Simulation summary

* glassy Al₀.₅₄Si₀.₂₉Li₀.₁₇O₁.₄₇₅: r2SCAN with HSE06's shift (remark: a learned potential made the glass) calculated optical band gap (Tauc) 6.00 eV, refractive index (633 nm) 1.591
* glassy silicon strontium barium oxynitride (Sr/(Si+Sr+Ba) = 0.28, Ba/(Si+Sr+Ba) = 0.16, N/(N+O) = 0.48): r2SCAN with HSE06's shift (remark: a learned potential made the glass) calculated optical band gap (Tauc) 4.00 eV, refractive index (633 nm) 1.851
* glassy silicon calcium oxynitride (Ca/(Si+Ca) = 0.06, N/(N+O) = 0.27): r2SCAN with HSE06's shift (remark: a learned potential made the glass) calculated optical band gap (Tauc) 5.54 eV, refractive index (633 nm) 1.617
* amorphous Ge20Si6Se40Te34: r2SCAN with HSE06's shift (remark: a learned potential made the glass; this method failed a lab check: Tauc gap, between like materials) calculated optical band gap (Tauc) 0.917 eV
* amorphous Si77B23 oxide: r2SCAN with HSE06's shift (remark: a learned potential made the glass) calculated optical band gap (Tauc) 8.39 eV, refractive index (633 nm) 1.465
* non-crystalline Zn-Ge-W-Hf-O (cation ratio Zn:Ge:W:Hf = 50:29:16:5): r2SCAN with HSE06's shift (remark: a learned potential made the glass) calculated optical band gap (Tauc) 3.96 eV, refractive index (633 nm) 1.916
* glassy Bi₀.₇Pb₀.₂₁Te₀.₀₉O₁.₄₄: r2SCAN with HSE06's shift (remark: a learned potential made the glass) calculated optical band gap (Tauc) 3.04 eV, refractive index (633 nm) 2.307
* glassy hafnium scandium aluminum oxynitride (Sc/(Hf+Sc+Al) = 0.35, Al/(Hf+Sc+Al) = 0.15, N/(N+O) = 0.5): r2SCAN with HSE06's shift (remark: a learned potential made the glass) calculated optical band gap (Tauc) 3.47 eV, refractive index (633 nm) 2.382
* glassy Nb₀.₆₂La₀.₃₈O₂.₁₂: r2SCAN with HSE06's shift (remark: a learned potential made the glass) calculated optical band gap (Tauc) 4.43 eV, refractive index (633 nm) 2.133
* glassy silicon aluminum oxynitride (Al/(Si+Al) = 0.36, N/(N+O) = 0.2): r2SCAN with HSE06's shift (remark: a learned potential made the glass) calculated optical band gap (Tauc) 5.75 eV, refractive index (633 nm) 1.653
* amorphous Si53Al34Y13 oxide: r2SCAN with HSE06's shift (remark: a learned potential made the glass) calculated optical band gap (Tauc) 6.56 eV, refractive index (633 nm) 1.593
* glassy Zr₀.₅Ti₀.₃Te₀.₂O₂: r2SCAN with HSE06's shift (remark: a learned potential made the glass) calculated optical band gap (Tauc) 3.95 eV, refractive index (633 nm) 2.210
* glassy Sn₀.₁₅Ge₀.₅Sb₀.₀₅Te₀.₃: r2SCAN with HSE06's shift (remark: a learned potential made the glass; this method failed a lab check: Tauc gap, between like materials) calculated optical band gap (Tauc) 0.256 eV
* amorphous As20Sn8Te42Se30: r2SCAN with HSE06's shift (remark: a learned potential made the glass; this method failed a lab check: Tauc gap, between like materials) calculated optical band gap (Tauc) 0.870 eV
* glassy Ta₀.₅₈Bi₀.₂₅Zn₀.₀₉Al₀.₀₈O₂.₀₃₅: r2SCAN with HSE06's shift (remark: a learned potential made the glass) calculated optical band gap (Tauc) 4.35 eV, refractive index (633 nm) 2.164
* glassy silicon aluminum oxynitride (Al/(Si+Al) = 0.09, N/(N+O) = 0.9): r2SCAN with HSE06's shift (remark: a learned potential made the glass) calculated optical band gap (Tauc) 4.67 eV, refractive index (633 nm) 2.010
* glassy silicon aluminum calcium oxynitride (Al/(Si+Al+Ca) = 0.33, Ca/(Si+Al+Ca) = 0.17, N/(N+O) = 0.3): r2SCAN with HSE06's shift (remark: a learned potential made the glass) calculated optical band gap (Tauc) 5.44 eV, refractive index (633 nm) 1.726
* glassy Si₀.₀₅Se₀.₅S₀.₄₅: r2SCAN with HSE06's shift (remark: a learned potential made the glass; this method failed a lab check: Tauc gap, between like materials) calculated optical band gap (Tauc) 1.75 eV
* amorphous Ge38In16Te34Se12: r2SCAN with HSE06's shift (remark: a learned potential made the glass; this method failed a lab check: Tauc gap, between like materials) calculated optical band gap (Tauc) 0.360 eV
* amorphous Si77B15Y8 oxide: r2SCAN with HSE06's shift (remark: a learned potential made the glass) calculated optical band gap (Tauc) 6.88 eV, refractive index (633 nm) 1.508
* amorphous Hf81Al19 oxide: r2SCAN with HSE06's shift (remark: a learned potential made the glass) calculated optical band gap (Tauc) 5.47 eV, refractive index (633 nm) 2.049
* glassy silicon yttrium aluminum oxynitride (Y/(Si+Y+Al) = 0.06, Al/(Si+Y+Al) = 0.05, N/(N+O) = 0.3): r2SCAN with HSE06's shift (remark: a learned potential made the glass) calculated optical band gap (Tauc) 5.27 eV, refractive index (633 nm) 1.689
* glassy Ge₀.₁₁Te₀.₆S₀.₂₉: r2SCAN with HSE06's shift (remark: a learned potential made the glass; this method failed a lab check: Tauc gap, between like materials) calculated optical band gap (Tauc) 0.707 eV
* glassy Ge₀.₀₈As₀.₂₈Te₀.₄Se₀.₂₄: r2SCAN with HSE06's shift (remark: a learned potential made the glass; this method failed a lab check: Tauc gap, between like materials) calculated optical band gap (Tauc) 0.944 eV